{"formula": "a parallel bilayer of InSe in AbbA BccB stacking", "case": "under a vertical pressure of 1 GPa, sites lettered from the bottom, anions in capitals", "xc": "HSE06 on r²SCAN+rVV10 geometries", "remark": "not checked against measurements", "valence-band maximum (VBM) aligned to the vacuum above the slab (at a fraction 0.17 of the Γ→M line) [eV]": -6.078, "layer 1 character of the valence-band maximum (bottom layer = 1) [%]": 51, "layer 2 character of the valence-band maximum (bottom layer = 1) [%]": 49, "conduction band minimum at Γ relative to the top vacuum level [eV]": -4.287, "wavefunction weight on layer 1 from the bottom at the conduction band edge Ec [%]": 48, "wavefunction weight on layer 2 from the bottom at the conduction band edge Ec [%]": 52}
{"formula": "monolayer BN on a polar monolayer of α-In2Se3-type Al2Se3", "case": "√7×√7 on √3×√3 cells, rotated by 11°, the polar layer strained to fit, the polar layer's dipole away from BN, which lies on its sixfold side", "xc": "HSE06 on r²SCAN+rVV10 geometries", "remark": "not checked against measurements", "valence band maximum relative to the vacuum above (at K in the supercell's folded zone) [eV]": -6.598, "layer 1 character of the valence-band maximum (bottom layer = 1) [%]": 1, "layer 2 character of the valence-band maximum (bottom layer = 1) [%]": 99, "conduction band minimum relative to the vacuum above (at M in the supercell's folded zone) [eV]": -4.630, "wavefunction weight on layer 1 from the bottom at the conduction band edge Ec [%]": 100, "wavefunction weight on layer 2 from the bottom at the conduction band edge Ec [%]": 0.00}
{"formula": "a 6-layer stack of MoSe2 in AbA BcB CaC AbA BcB CaC stacking", "case": "sites lettered from the bottom, anions in capitals", "xc": "r²SCAN+rVV10", "remark": "not checked against measurements", "VBM at Γ relative to the vacuum level above [eV]": -5.301, "layer 1 character of the valence-band maximum (bottom layer = 1) [%]": 0.00, "layer 2 character of the valence-band maximum (bottom layer = 1) [%]": 1, "layer 3 character of the valence-band maximum (bottom layer = 1) [%]": 7, "layer 4 character of the valence-band maximum (bottom layer = 1) [%]": 28, "layer 5 character of the valence-band maximum (bottom layer = 1) [%]": 46}
{"formula": "a 4-layer stack of H-MoTe2 in AbA BaB AcA CaC stacking", "case": "sites lettered from the bottom, anions in capitals", "xc": "DFT (LDA)", "remark": "not checked against measurements", "valence band edge referenced to the upper vacuum level [eV]": -5.002, "CB edge position vs. top vacuum level [eV]": -4.265}
{"formula": "3-layer stack of WSi2N4 in AbBcBbA BcCaCcB CbBaBbC stacking", "case": "site order: bottom to top, uppercase = anion", "xc": "rev-vdW-DF2 with spin-orbit coupling", "remark": "not checked against measurements", "VBM at Γ relative to the vacuum level above [eV]": -5.219, "layer 1 character of the valence-band maximum (bottom layer = 1) [%]": 88, "layer 2 character of the valence-band maximum (bottom layer = 1) [%]": 11, "layer 3 character of the valence-band maximum (bottom layer = 1) [%]": 1, "E_CBM at K w.r.t. the vacuum above the top surface [eV]": -3.319, "wavefunction weight on layer 1 from the bottom at the conduction band edge Ec [%]": 0.00}
{"formula": "antiparallel bilayer of boron phosphide on MoS2 in AbA Cb stacking", "case": "stacking written from the bottom layer up, anion sites capitalized, lattice mismatch fully accommodated by strain", "xc": "rev-vdW-DF2", "remark": "not checked against measurements", "valence band edge referenced to the upper vacuum level [eV]": -5.320, "CB edge position vs. top vacuum level [eV]": -4.410}
{"formula": "an antiparallel bilayer of PtSe2 on ZrS2 in AbC BaC stacking", "case": "sites lettered from the bottom, anions in capitals, strained to a common lattice", "xc": "DFT (LDA)", "remark": "not checked against measurements", "valence band edge referenced to the upper vacuum level [eV]": -5.811, "CB edge position vs. top vacuum level [eV]": -5.625}
{"formula": "5-layer stack of WS2 in AbA CaC BcB CbC BcB stacking", "case": "site order: bottom to top, uppercase = anion", "xc": "optB86b-vdW", "remark": "not checked against measurements", "valence band edge referenced to the upper vacuum level [eV]": -5.301, "CB edge position vs. top vacuum level [eV]": -4.223}